DFT results

At the HSE06 (partly with r2SCAN force constants) + T-matrix and Boltzmann transport level, the Si(Al) defect in B3 aluminum antimonide (q = +1, no scattering by free electrons or holes) (remark: the same calculation in r2SCAN missed its lab check on dopants that give free carriers; the defect's scattering is probably a little low) shows a defect concentration giving Δκ_L/κ_L,0 = −10% at 300 K of 2.6e+19 cm⁻³ and a defect concentration giving Δκ_L/κ_L,0 = −50% at 300 K of 4.8e+20 cm⁻³. At the DFT-PBEsol level, wurtzite GaN alloyed with Sc at 41.7% of cation sites, where Sc-containing and Sc-free basal cation planes alternate (unstressed, Ga28Sc20N48 simulation cell, collective (uniform) polarization switching through a layered hexagonal intermediate structure) (remark: not checked against measurements) shows a polarization reversal barrier of 137.4 meV per formula unit and a relative energy of the reversed state (initial state = 0, dopants not redistributed) of 0.2 meV per formula unit. According to DFT-r2SCAN, S substituting for Si at the metastable form of the coincidence interface of tetragonal MoSi2(110) with O-terminated α-quartz SiO2(0001) (ground-state solute site, one solute per 1.59 nm² of interface, lattice-matched at 9:7 surface cells with a 19° twist, SiO2 strained by 4.4% and 4%) (remark: an idealized interface, with no sites tried inside the SiO2; the partner has distorted; the clean interface may be only metastable; the host has moments that may be an artifact) has a r_min(S–Mo) measured from the solute of 2.30 angstrom, a r_min(S–O) measured from the solute of 2.98 angstrom, a r_min(S–Si) measured from the solute of 3.11 angstrom, a Bader charge of the S solute of -0.89 e and a V_Vor(S solute) of 20.5 Å3. According to DFT-r2SCAN, an O atom (bonded to 2 Ga and 1 Zn; 3.28 Å from the defect) at interstitial H (charge +1; as a hydroxyl; nearest metals Ga at 2.3 Å, Zn at 2.5 Å, Zn at 2.7 Å, In at 2.8 Å and In at 3.5 Å) in amorphous InGaZnO4 (cooled at 270 K/ps) (remark: not checked against measurements; a learned potential made the glass; includes a lasting rearrangement of the glass; without the cell's charged background, about 0.2 eV higher per unit of positive charge; with the core hole its sign may differ) has an initial-state ΔBE(O 1s) vs. the O mean in the defect-free film of 0.04 eV and an O 1s binding energy shift in the initial-state approximation, relative to the same atom without the defect of -0.18 eV.